compound & space group & case & functional & remark & result \\
\hline
C$_{9}$H$_{7}$NO$_{4}$Zn & C2/c, No. 15 & O-site vacancy, Wyckoff position 8f (0.06, 0.1, 0.57) & DD-RSH-CAM & - & (+1/+2) double donor level above the valence band 1.50 eV; (+1/+2) double donor level below the conduction band 4.89 eV; (0/+1) donor level above the valence band 3.27 eV; (0/+1) donor level below the conduction band 3.12 eV; (-1/0) acceptor level above the valence band 5.54 eV; (-1/0) acceptor level below the conduction band 0.85 eV \\
TiFeCoGa & F$\bar{4}$3m, No. 216 & (110) surface, top layer TiFeCoGa, then TiFeCoGa & r²SCAN & - & average surface stress (f$_{xx}$ + f$_{yy}$)/2 (positive in tension) 3.0 N/m \\
β-Si$_{3}$N$_{4}$ & - & B$_{\mathrm{i}}$ migration, q = +1 & HSE06 & - & migration barrier along [0 0 1] 1.11 eV \\
beta-W & - & dilute Ru impurity & r²SCAN & it replaces W & solution energy referenced to the solute's elemental chemical potential -0.02 eV; solute misfit volume -2.8 Å³ per solute atom; strongest solute–vacancy binding energy among neighboring sites 0.22 eV \\
ZrTi7N8 & Fm-3m & neutral Ti vacancy, site 24d at 0 0.25 0.25, Ti-rich & r²SCAN & - & unrelaxed defect formation energy 3.76 eV; ΔM$_{tot}$ 0.0 μB \\
orthorhombic TiNiSi & - & dilute Ga impurity & r²SCAN & it replaces Si & solution energy referenced to the solute chemical potential at saturation 0.29 eV; solute misfit volume 2.7 Å³ per solute atom \\
Sr$_{2}$Bi$_{2}$O$_{2}$S$_{3}$ & C2/m, No. 12 & Pb atom occupying a Bi lattice site & HSE06 & further charges may be stable & (-1/+1) transition level above the valence band 0.09 eV; (-1/+1) transition level below the conduction band 1.99 eV \\
α-Al$_{2}$O$_{3}$ & R$\bar{3}$c, No. 167 & defect pair of a N atom occupying an O lattice site and an Al-site vacancy & HSE06 & N_O–v_Al(+2) can rearrange into a lower defect; N_O–v_Al can rearrange into a lower defect & metastable (+2/+3) triple donor level above the valence band 0.79 eV; metastable (+2/+3) triple donor level below the conduction band 7.32 eV \\
Rb$_{2}$CrO$_{4}$ & Pnma, No. 62 & (010) surface, top layer O, then Rb$_{2}$CrO$_{2}$, from the bulk band edges & HSE06 & - & ionization potential 7.4 eV \\
Al$_{17}$O$_{21}$N$_{3}$ & P1, No. 1 & F atom occupying an O lattice site, 1a site, fractional coordinates 0.84, 0.58, 0.82, growth limit where the defect forms most readily & r2SCAN with HSE06 band edges & - & defect formation energy of the +1 charge state for E$_{F}$ at the valence band edge -3.00 eV; defect formation energy of the -1 charge state for E$_{F}$ at the valence band edge 7.97 eV \\
CaBi$_{4}$O$_{9}$ & P2/c, No. 13 & - & r²SCAN & - & shortest Bi–O distance 2.01 Å; shortest Ca–O distance 2.34 Å \\
Sc$_{3}$HfCo$_{4}$ & Pmmm, No. 47 & (010) surface, top layer ScHfCo$_{2}$, then Sc$_{2}$Co$_{2}$ and, on the other side, top layer Sc$_{2}$Co$_{2}$, then ScHfCo$_{2}$ & r²SCAN & - & average surface energy of the two slab faces 2.01 J m⁻²; mean surface stress (f$_{xx}$ + f$_{yy}$)/2 (tension positive) 1.0 N/m \\
Ti$_{3}$SnO$_{8}$ & Immm, No. 71 & (010) surface, top layer 2 O, then Ti$_{3}$SnO$_{4}$ & r²SCAN & - & outward relaxation of surface O atoms relative to the slab center 0.05 Å \\
triclinic CaSi$_{2}$O$_{5}$ & - & Al atom occupying a Si lattice site, 1a site, fractional coordinates 0, 0, 0, growth limit where the defect forms most readily & r2SCAN with HSE06 band edges & further charges may be stable & midgap formation energy -0.96 eV \\
monoclinic HfO$_{2}$ & P2$_{1}$/c, No. 14 & defect pair of a Nb atom occupying a Hf lattice site and an interstitial H atom & HSE06 & - & pair binding energy (isolated defects minus complex) for Nb$_{\mathrm{Hf}}^{•}$ + H$_{\mathrm{i}}^{•}$ ⇌ (Nb$_{\mathrm{Hf}}$-H$_{\mathrm{i}}$)$^{••}$ -0.15 eV; pair binding energy (isolated defects minus complex) for Nb$_{\mathrm{Hf}}^{×}$ + H$_{\mathrm{i}}^{•}$ ⇌ (Nb$_{\mathrm{Hf}}$-H$_{\mathrm{i}}$)$^{•}$ 0.08 eV; pair binding energy (isolated defects minus complex) for Nb$_{\mathrm{Hf}}^{•}$ + H$_{\mathrm{i}}$′ ⇌ (Nb$_{\mathrm{Hf}}$-H$_{\mathrm{i}}$)$^{×}$ 0.87 eV; pair binding energy (isolated defects minus complex) for Nb$_{\mathrm{Hf}}^{×}$ + H$_{\mathrm{i}}$′ ⇌ (Nb$_{\mathrm{Hf}}$-H$_{\mathrm{i}}$)′ 0.36 eV; pair binding energy (isolated defects minus complex) for Nb$_{\mathrm{Hf}}$′ + H$_{\mathrm{i}}$′ ⇌ (Nb$_{\mathrm{Hf}}$-H$_{\mathrm{i}}$)′′ -0.12 eV \\
ilmenite-type ZnGeO3 & R-3 & Ge on Zn's site & DD-RSH-CAM & further charges may be stable & (0/+2) transition level above the valence band 4.73 eV; (0/+2) transition level below the conduction band 1.11 eV \\
4H-SiC & P6$_{3}$mc, No. 186 & defect pair of a B atom occupying a C lattice site and a Be atom occupying a Si lattice site & HSE06 & B_C–Be_Si(+3) can rearrange into a lower defect; B_C–Be_Si can rearrange into a lower defect & magnetic moment (q = +3) 0 μB \\
Cr$_{2}$Ga$_{0.25}$Ge$_{0.75}$C & P6$_{3}$/mmc, No. 194 & random solid solution & r²SCAN & - & volume per atom 12 A^3/atom \\
CaBiCuS$_{3}$ & P2$_{1}$/m, No. 11 & (100) surface, top layer Cu, then S & r²SCAN & - & surface energy per unit area 0.5 J m⁻² \\
BaYMn$_{2}$O$_{5}$ & P4/nmm, No. 129 & neutral O-site vacancy, Wyckoff position 8j (0.01, 0.01, 0.68), O-rich limit & r2SCAN+U & - & ΔE$_{f}$ 4.2 eV \\
CuMgF$_{5}$ & C2/c, No. 15 & neutral Mg-site vacancy, Mg-rich conditions & r²SCAN & - & ΔE$_{f}$ 12.8 eV \\
CaZn & Cmcm, No. 63 & (010) surface, top layer Ca, then Zn & r²SCAN & - & average surface stress (f$_{xx}$ + f$_{yy}$)/2 (positive in tension) 0.3 N/m \\
DyCuSn & P6$_{3}$mc, No. 186 & neutral Cu-site vacancy, Cu-rich conditions & r²SCAN & - & unrelaxed defect formation energy 1.02 eV; change in total magnetic moment excluding 4f moments 0.0 μB \\
diamond-cubic Ge & Fd-3m & K on Ge's site, in the growth that favours it most & r2SCAN with HSE06 band edges & further charges may be stable & midgap formation energy 3.82 eV \\